Computed values

crystal, symmetry, case, functional, Pd–P nearest-neighbour bond length for charge +2 [Å], displacement of Pd from the lattice site in charge state +2 [Å], Pd–P nearest-neighbour bond length for charge -2 [Å], displacement of Pd from the lattice site in charge state -2 [Å]
ordered Ga0.25Al0.75P, "P-43m, cubic", "substitutional Pd impurity at the Al site (PdAl), ordered alloy", r2SCAN meta-GGA, 2.34, 0.05, 2.36, 0.02